| crystal | space group | system | method | remark | result |
|---|---|---|---|---|---|
| ZnRu6Si | P4/mmm, no. 123 | on the lattice of Fe6ZnSi | DFT (PBEsol) | doubtful: it relaxed to a cell whose proportions differ from the given one's by over 8% | computed VBM–CBM gap 0.00 eV |
| GaCuSr | P4/nmm, no. 129 | - | DFT (PBEsol) | - | ρ0λ within the basal plane 10.56 10⁻¹⁶ Ω m²; (ρλ)_c 48.58 10⁻¹⁶ Ω m²; Voigt-Reuss-Hill Poisson ratio ν_VRH 0.287; longitudinal sound velocity vl (polycrystalline) 3.507 km s⁻¹; vt (polycrystal) 1.916 km s⁻¹; θD^el 224.6 K |